hydroxylated (-111) surface of monoclinic HfO2 with 2.3 terminal and 2.3 bridging OH groups per nm², surface O atom (bonded to Hf, and to Ta of the adsorbate; accepting an H bond from O; level with the adsorbate-free surface's top heavy atom) beside the adsorbed product of the step O-Ta(NtBu)(NEt2)2* + H2O → O-Ta(NtBu)(NEt2)(OH)* + HNEt2 (earlier: Ta(NtBu)(NEt2)3 binds at O-H and loses NEt2 as HNEt2), θ = 0.76 nm⁻² by r²SCAN on r²SCAN+rVV10 geometries (remark: the product may have lower forms) -> Bader charge of O (ground state) -1.19 e, Bader charge of O (with the core hole, counting its charge) -0.73 e
low-cristobalite SiO2 (101) facet terminated by single silanols at 4.9/nm², O atom (in C5H5O3Ru; bonded to O and C; one of 2 alike) of the adsorbed product of the step O-Ru(C5H5)* + O3 → O-Ru(C5H5O3)* (earlier: RuCp2 binds at O-H and loses Cp as CpH), θ = 0.61 nm⁻² by r²SCAN on r²SCAN+rVV10 geometries (remark: the product may have lower forms) -> Bader charge of O (ground state) -0.53 e, Bader charge of O (with the core hole, counting its charge) -0.29 e, adsorbate's gain of Bader electrons with the core hole (which overstates the charge transfer) 0.14, range of the initial-state O 1s shifts over the like atoms (highest less lowest) 0.17 eV
monoclinic ZrO2 [P21/c], La on Zr's site next to a vacancy of O, charge +1, on the O site with 3 Zr at 2.05 to 2.16 Å by r2SCAN -> Bader charge of O (one atom 4.6 Å from the defect's centre) -1.34 e, Bader charge of O (one atom 4.7 Å from the defect's centre) -1.36 e, Bader charge of O (one atom 5.0 Å from the defect's centre) -1.34 e, Bader charge of Zr (one atom 5.1 Å from the defect's centre) 2.65 e
hydroxylated hexagonal La2O3(0001) with a surface OH concentration of 10.0 × 10¹⁴ cm⁻², surface O atom (bonded to 2 H and 2 La; donating an H bond to F, donating an H bond to O; 0.2 Å above the adsorbate-free surface's top heavy atom) beside intact adsorbed MoF6, θ = 0.83 nm⁻² by r²SCAN on r²SCAN+rVV10 geometries (remark: one of several forms of this termination; the surface is metastable, as it has a lower form; a bond of the surface opens; a little less sure, as it converged slowly) -> Bader charge of O (with the core hole, counting its charge) -0.87 e